Within PBEsol ΔSCF on r2SCAN+rVV10 geometries, a surface Zr atom (bonded to 6 O, and to Cl of the adsorbate; 1.5 Å below the adsorbate-free surface's top heavy atom) beside intact adsorbed MoO2Cl2 on hydroxylated monoclinic ZrO2(-111) surface (4.5 bridging OH/nm²) (0.75 nm⁻² coverage) (remark: its lab check passed, but had no case like this; a bond of the surface opens; less sure for a transition metal in a compound) is found to have a ΔEB(Zr 3d5/2) relative to the substrate line of 0.11 eV.

H bound to the N vacancy in trigonal Ta2N in No. 162 (lowest-energy N site, H coordinated to 6 Ta) was studied in DFT-r2SCAN, where its H vibrational energy ħω (lowest of three modes, frozen host lattice) equals 86 meV, its intermediate ħω of the three localized H modes in a rigid host lattice equals 96 meV and its highest vibrational mode energy ħω of H (host atoms fixed) equals 96 meV.

Within transition-state theory on rev-vdW-DF2//r2SCAN+rVV10, the reaction O-H* + GaMe3 → O-GaMe2* + CH4 (first ligand exchange) on hydroxyl-terminated β-Ga2O3(010), 5.8 terminal OH and 5.8 bridging OH per nm² (periodic surface cell, 1.37 nm²) (remark: r2SCAN+rVV10 missed its lab check on barriers) is found to have a log10 of the rate coefficient in s⁻¹ for crossing the barrier out of the adsorbed state at 300 °C of 7.4 and a log10 of the rate coefficient in s⁻¹ for crossing the barrier out of the adsorbed state at 400 °C of 8.2.

Within transition-state theory with Eckart tunneling on PBE0-D3(BJ)//ωB97X-D3(BJ), the gas-phase oxidative addition RhCp + Si2H6 → Rh(SiH3)2Cp (remark: the same calculation in ωB97M-V missed its lab check on rates; in ωB97M-V at 300 °C it's limited by collisions, so only an upper bound; needs a change of spin, so may be far slower; overstated, as the saddle lies below the reactants; may be far slower at low pressure; a path in another spin may be far faster) is found to have a log10 of the high-pressure rate constant k∞ (cm³ molecule⁻¹ s⁻¹) on the triplet potential energy surface at T = 100 °C of -9.5, a log10 of the high-pressure rate constant k∞ (cm³ molecule⁻¹ s⁻¹) on the triplet potential energy surface at T = 200 °C of -9.4, a log10 of the high-pressure rate constant k∞ (cm³ molecule⁻¹ s⁻¹) on the triplet potential energy surface at T = 300 °C of -9.4 and a log10 of the high-pressure rate constant k∞ (cm³ molecule⁻¹ s⁻¹) on the triplet potential energy surface at T = 400 °C of -9.4.